With PBEsol, we obtain for Al3Nb2Pd (P63/mmc, hexagonal) an electrical resistivity of a square nanowire 8 nm wide at 300 K of 22.9 μΩ-cm.
Calculations on Rh6Zn5Ga (Cmmm) with PBEsol yield an electrical resistivity of a square nanowire 8 nm wide at 300 K of 14.7 μΩ-cm.
Calculations on PbSSc3 (Cmcm, orthorhombic) with PBEsol yield an electrical resistivity of a square nanowire 8 nm wide at 300 K of 44.9 μΩ-cm.
Calculations on Os2ScZr (Fm-3m, cubic) with PBEsol yield an electrical resistivity of a square nanowire 8 nm wide at 300 K of 14.8 μΩ-cm.
With PBEsol, we obtain for C4Nb3Ti (Cmmm, orthorhombic) an electrical resistivity of a square nanowire 8 nm wide at 300 K of 22.7 μΩ-cm.
With PBEsol, we obtain for CaGaGe (P63/mmc, hexagonal) an electrical resistivity of a square nanowire 8 nm wide at 300 K of 102.2 μΩ-cm.
With PBEsol, we obtain for CaCu4P2 (P42/mnm) an electrical resistivity of a square nanowire 8 nm wide at 300 K of 20.5 μΩ-cm.
Calculations on N4Sc3Ta (Cmmm, orthorhombic) with PBEsol yield an electrical resistivity of a square nanowire 8 nm wide at 300 K of 20.8 μΩ-cm.